Simulation summary

| Compound | Symmetry | System | Theory | Remark | Result |
|---|---|---|---|---|---|
| orthorhombic Sc2Cd | Cmcm | - | vdW-DF-cx | - | cell volume per atom 22 Å3/atom |
| trigonal AsSeBr | P3m1 | - | rev-vdW-DF2 | - | lowest zone-centre optic mode frequency (negative when imaginary) 86.75 cm⁻¹; lattice thermal conductivity at 300 K, averaged over x, y and z 3.612 W/(m·K); in-plane (⊥ c) lattice thermal conductivity at 300 K 4.878 W/(m·K); average lattice thermal conductivity of the isotopically pure crystal at 300 K 3.638 W/(m·K) |
| hexagonal Y2CN2O2 | P6_3/mmc | +2.25% uniaxial strain along [0001], other dimensions held | r²SCAN | - | lowest zone-centre optic mode frequency (negative when imaginary) 32.36 cm⁻¹; mean clamped-ion dielectric constant 3.782; n_avg (long-wavelength limit, mean over directions) 1.945; extraordinary minus ordinary refractive index 0.280 |
| rhombohedral KSrSCl | R3m | - | RS-DDH | - | calculated band gap 5.3 eV |
| Cs4SiGeS6 | Cm | - | PET-MAD-S 1.6+D3(BJ) (machine-learned potential) | without LO-TO splitting | top zone-centre optical mode 573 cm⁻¹ |
| tetragonal Mg5O2Te3 | I-4m2 | - | r²SCAN+D4 | - | direction-averaged hole mass m_h (harmonic mean) 0.548 m_0 |
| trigonal V5Mo | P-3m1 | +1.2% biaxial strain in the (0001) plane | HSE06 | - | calculated band gap 0.0 eV |
| orthorhombic CuAsS2 | Pnma | - | mBEEF | - | calculated E_g^dir 0.508 eV |